DFT results

rev-vdW-DF2//r²SCAN+rVV10 gives the ligand transfer F* + GeCl4 → Cl* + GeFCl3, which hands Cl to a top Al atom (originally bonded to 5 F) on α-AlF3(01-12) at its fivefold site (1.92 nm² cell) (remark: not checked against measurements) an initial-state adsorption energy E_ads (negative values indicate binding) of -0.54 eV and a reaction energy to the adsorbed products, referenced to the separated reactants, excluding desorption of -0.10 eV.
ωB97M-V//ωB97X-D3(BJ) gives the gas-phase dissociation HfCp2Me2⁺ → HfCp2Me⁺ + CH3 (remark: not checked against measurements) a dissociation energy at 0 K of 0.67 eV.
r2SCAN predicts that a Zn atom (bonded to 4 O; 3.54 Å from the defect) at an O vacancy (charge +2; the missing O was bonded to 2 Ga and 2 Zn; nearest metals Ga at 2.1 Å, Zn at 2.4 Å, Zn at 2.8 Å, Ga at 3.0 Å and Zn at 3.4 Å) in amorphous Ga-Zn mixed oxide with a molar Ga-to-Zn ratio of 1:2 (remark: not checked against measurements; a learned potential made the glass; includes a lasting rearrangement of the glass; without the cell's charged background, about 0.2 eV higher per unit of positive charge; with the core hole its sign may differ) has an initial-state chemical shift of the Zn 1s binding energy from its mean in the defect-free film of 0.39 eV and an initial-state ΔBE(Zn 1s) vs. the same atom without the defect of 0.31 eV.
HSE06 (partly with r²SCAN force constants) + T-matrix and Boltzmann transport gives an As_i center in cubic diamond (carbon) (charge +1, 2 unpaired electrons, no free-carrier scattering, 1e20 defects/cm³) (remark: the same calculation in r2SCAN missed its lab check on dopants that give free carriers; leaves out scattering by the defect's spin or reorientation; from a small supercell, whose images affect the defect strongly) a phonon thermal conductivity at 300 K including only the defect's force-constant perturbation and not its mass of 544 W/(m K).